Calculated properties

Compound	Space group	Case	Theory	Result	observed
O2 Te1 V2	I41md	-	DFT-PBEsol	lattice constant a 5.702 Å; lattice constant c 9.370 Å; density 5.701 g/cm³; mean distance to the nearest neighbour 2.017 Å; shortest distance from Te to its first shell of neighbours 2.666 Å; longest distance from Te to its first shell of neighbours 2.666 Å	-
cubic KPbCl3	-	-	SevenNet-l3i5 (machine-learned potential)	longitudinal speed of sound in a polycrystal 3.189 km/s; transverse speed of sound in a polycrystal 1.636 km/s; elastic Debye temperature 163.7 K	-
Nb1 O8 Ti1 V2	Cmmm	-0.5% uniaxial strain along [100]	DFT-PBEsol	density of states within about 0.4 eV of the Fermi level 0.451 states/eV per atom; spin polarisation near the Fermi level 91.07 %; largest spin moment on one atom 1.318 μB	-
Co3AgCuIn	P3m1	-	DFT-PBEsol	volume 13.1 Å³ per atom	-
S4 Se4 Sn3 Zr1	P-3m1	on the lattice of Sn3GeS4Se4	DFT (LDA)	computed smallest direct gap 0.814 eV	-
CuAu-ordered Ga2SbAs	P-4m2	+1% biaxial strain in the (001) plane	r2SCAN+SOC	energy relative to the unstrained cell 1.680 meV/atom; mean in-plane stress, positive in tension 1.011 GPa	-
B4 Co1 Fe3	C2221	-	PET-OMat-S (machine-learned potential)	bulk modulus 255 GPa	-
magnesium monosulfide	P3m1	+2% biaxial strain in the (0001) plane	DFT-PBE	static permittivity 7.0	unstrained MgS (rock salt, Fm-3m): static permittivity 11
C1 Hf1 N1 Nb1	R3m	-1.5% uniaxial strain along [0001]	DFT-r2SCAN	computed band gap 0.00 eV	-
Mo1 S6 Se2 W3	Imm2	+1% biaxial strain in the (010) plane	DFT (LDA)	computed band gap 0.68 eV	-
TaWAs2Cl2	P-6m2	at 2 GPa	r2SCAN+D3(BJ)	volume 18.3 Å³ per atom	-
Co12 Gd1 Si6	R-3m	-	PBE+U	largest spin moment on one atom 6.950 μB	-
Cd3In2SiO8	Cm	+2% biaxial strain in the (100) plane, other dimensions held	MACE-MPA-0 (machine-learned potential)	energy relative to the unstrained cell 7.524 meV/atom; mean in-plane stress, positive in tension 4.217 GPa	-
Pd	Fm-3m	-	WC	density of states within about 0.2 eV of the Fermi level 2.140 states/eV per atom; mean Fermi velocity 2.954 10⁵ m/s	-
Hf1 Nb1 P2	P-6m2	+1.5% uniaxial strain along [1-100], other dimensions held	DFT-PBEsol	mean distance to the nearest neighbour 2.525 Å; shortest distance from P to its first shell of neighbours 2.469 Å; longest distance from P to its first shell of neighbours 2.672 Å	-
indium mononitride	F-43m	+3% uniaxial strain along [110], other dimensions held	PET-OMat-S (machine-learned potential)	lowest optical phonon at the zone centre (negative if imaginary) 407.8 cm⁻¹	-